Computed values

r2SCAN+rVV10 run on (110)-oriented silicon in which every top surface atom carries one H atom, etch step (*Si)(*SiH)2SiH + HBr(g) → (*SiH)2SiHBr + *SiH (HBr breaking the Si-Si back bond), cell area 1.25 nm² finished: change in the cell's outward dipole (at the transition state, from the surface before the step) = -0.32 e Å, Hirshfeld charge of the reacting Br atom (at the transition state) = -0.11 e, Hirshfeld charge of the reacting H atom (at the transition state) = -0.02 e, change in the cell's outward dipole (with the products adsorbed, from the surface before the step) = -0.13 e Å